DFT results

We ran BEEF-vdW on rescaled rev-vdW-DF2 geometries on inward migration of N at the mixed Si/Ti-terminated (131) surface of C54-TiSi2 (axes a < b < c, the most weakly bound atom of an adsorbed layer of 9.5 N atoms/nm² (7 per cell), with the others left on the surface, from its most stable site on the surface to that up to 2.15 Å deep) (remark: not checked against measurements; the layer reconstructs the surface, and other reconstructions may be lower; a lower route may have been missed) and found that its overall activation barrier Ea (not ZPE-corrected) is 1.83 eV. We ran r²SCAN+rVV10 on the ligand transfer F* + BCl3 → Cl* + BFCl2, which hands Cl to a top Al atom (originally bonded to 3 N and 3 F) on AlN(0001), with three F for every four top Al atoms (1.33 nm² cell) (remark: this method missed its lab check on barriers; a higher saddle may lie on the way; a more strongly bound state lies off this path; the polar slab has an unscreened field) and found that its Ea,overall (largest rise from any state to a later one, incl. desorption) is 1.83 eV.